DFT results

Calculations on the (112̄0) face of ordered Cd₀.₅Hg₀.₅Te (space group R3m) (9.4 Å slab) with DFT (r2SCAN) yield a surface energy of 0.20 J/m².

Calculations on the (010) face of GaAl₂Li₃O₆ (space group C2/m) (8.5 Å slab) with vdW-DF-C09 (remark: doubtful: it includes the strain energy of another functional's geometry) yield a surface energy of 2.51 J/m².

With DFT (PBEsol), we obtain for the (010) surface of Pt2Mo-type VNi2 (space group Immm) (7.0 Å film) a surface energy of 3.21 J/m².

With DFT-LDA, we obtain for the (110) face of Ru₂TaTi (space group P4/mmm) (4.4 Å slab) (remark: doubtful: it includes the strain energy of another functional's geometry) a surface energy of 2.71 J/m².

With DFT (PBEsol), we obtain for the (001) surface of beta-tin Si (space group I41/amd) (4.0 Å film) (remark: doubtful: it includes the strain energy of another functional's geometry) a surface energy of 1.06 J/m². Experimentally, Si (Fd-3m) has a surface energy of 1.24 J/m² (single crystal, solid-vapour).

Calculations on the (001) face of ordered Hf₀.₅Ti₀.₅O₂ (space group P2₁) (5.1 Å slab) with SevenNet-0 (machine-learned potential) yield a surface energy of 1.99 J/m².

With DFT (PBE), we obtain for the (0001) face of corundum-type Ti₂O₃ (6.9 Å slab) (remark: doubtful: it includes the strain energy of another functional's geometry) a surface energy of 1.59 J/m².

Calculations on the (001) surface of cubic CoSe2 (space group Pa-3) (5.8 Å film) with DFT (PBE) yield a surface energy of 0.37 J/m².